Within HSE06 + SOC, holes in Cu3TaTe2Se2 (Cmm2) is found to have a thermoelectric power at 600 K and a carrier density of 1e+18 cm⁻³ of 490 μV/K, a thermoelectric power at 600 K and a carrier density of 1e+19 cm⁻³ of 296 μV/K, a thermoelectric power at 600 K and a carrier density of 1e+20 cm⁻³ of 137 μV/K and a thermoelectric power at 600 K and a carrier density of 1e+21 cm⁻³ of 79 μV/K.

Within HSE06 + SOC, holes in SrRh2(P2O7)2 (P-1) is found to have a thermoelectric power at 600 K and a carrier density of 1e+18 cm⁻³ of 738 μV/K, a thermoelectric power at 600 K and a carrier density of 1e+19 cm⁻³ of 539 μV/K, a thermoelectric power at 600 K and a carrier density of 1e+20 cm⁻³ of 341 μV/K and a thermoelectric power at 600 K and a carrier density of 1e+21 cm⁻³ of 145 μV/K.

Within HSE06 + SOC, electrons in AgZnRhF6 (P-31c) (remark: The electrons are so heavy that they may hop rather than move in bands, which the calculation assumes) is found to have a thermoelectric power at 600 K and a carrier density of 1e+18 cm⁻³ of -835 μV/K, a thermoelectric power at 600 K and a carrier density of 1e+19 cm⁻³ of -637 μV/K, a thermoelectric power at 600 K and a carrier density of 1e+20 cm⁻³ of -438 μV/K and a thermoelectric power at 600 K and a carrier density of 1e+21 cm⁻³ of -240 μV/K.

Conduction-band electrons in half-Heusler MgCuBi was studied in HSE06 + SOC, where its thermoelectric power at 600 K and a carrier density of 1e+18 cm⁻³ equals -5 μV/K, its thermoelectric power at 600 K and a carrier density of 1e+19 cm⁻³ equals -5 μV/K, its thermoelectric power at 600 K and a carrier density of 1e+20 cm⁻³ equals -6 μV/K and its thermoelectric power at 600 K and a carrier density of 1e+21 cm⁻³ equals -9 μV/K.

Within r²SCAN + SOC, p-type conduction in HgCd<sub>2</sub>Se<sub>2</sub>S (#36) (remark: The undoped crystal's own electrons and holes change the coefficient by 10 μV/K or more up to 10¹⁸ per cm³ at 600 K and up to 10¹⁹ at 900 K, and the second set's often at heavier doping and lower temperature too. Those values, of which some even have their sign reversed, hang on the gap, and on giving electrons and holes the same relaxation time. r2SCAN usually makes a gap too narrow. HSE06 gives these bands a gap of 1.11 eV) is found to have a thermoelectric power at 600 K and a carrier density of 1e+18 cm⁻³ of 612 μV/K, a thermoelectric power at 600 K and a carrier density of 1e+19 cm⁻³ of 426 μV/K, a thermoelectric power at 600 K and a carrier density of 1e+20 cm⁻³ of 239 μV/K and a thermoelectric power at 600 K and a carrier density of 1e+21 cm⁻³ of 105 μV/K.

P-type conduction in LuSBr (#59) was studied in HSE06 + SOC, where its thermoelectric power at 600 K and a carrier density of 1e+18 cm⁻³ equals 586 μV/K, its thermoelectric power at 600 K and a carrier density of 1e+19 cm⁻³ equals 390 μV/K, its thermoelectric power at 600 K and a carrier density of 1e+20 cm⁻³ equals 210 μV/K and its thermoelectric power at 600 K and a carrier density of 1e+21 cm⁻³ equals 90 μV/K.

Electrons in α-SnS (Pnma) was studied in HSE06 + SOC, where its thermoelectric power at 600 K and a carrier density of 1e+18 cm⁻³ equals -479 μV/K, its thermoelectric power at 600 K and a carrier density of 1e+19 cm⁻³ equals -285 μV/K, its thermoelectric power at 600 K and a carrier density of 1e+20 cm⁻³ equals -132 μV/K and its thermoelectric power at 600 K and a carrier density of 1e+21 cm⁻³ equals -74 μV/K.

P-type conduction in Ba<sub>2</sub>Cu<sub>3</sub>P<sub>4</sub> (#72) was studied in HSE06 + SOC, where its thermoelectric power at 600 K and a carrier density of 1e+18 cm⁻³ equals -3 μV/K, its thermoelectric power at 600 K and a carrier density of 1e+19 cm⁻³ equals -3 μV/K, its thermoelectric power at 600 K and a carrier density of 1e+20 cm⁻³ equals -4 μV/K and its thermoelectric power at 600 K and a carrier density of 1e+21 cm⁻³ equals -12 μV/K.